first intermediate (INT1) of the HF2⁻-induced Si-Si bond cleavage in Si(OH)3-SiF3 (silicon cluster model) in water, 3 further explicit waters, etchant at 1 mol/L, associative path; at this point: adduct by B3LYP-D4/C-PCM -> Si–Si_LG distance (LG: leaving group) 2.414 Å, Si–F bond distance (new bond) 1.748 Å, angle θ between the newly formed bond and the bond to the leaving group (LG) 179 deg
As on Ga's site with added H near the interface of Al2O3 on cation-terminated In0.5Ga0.5As(001), 9.3 Å into the In0.5Ga0.5As from interface 2, the lower cation-terminated (001) face of In0.5Ga0.5As against Al2O3 by hybrid DFT (HSE06) (remark: one site in one model; the passivant doesn't stay bonded at the defect; not checked against measurements) -> passivation energy referenced to molecular H2 (negative = exothermic, EF at mid-gap of In0.5Ga0.5As) 0.17 eV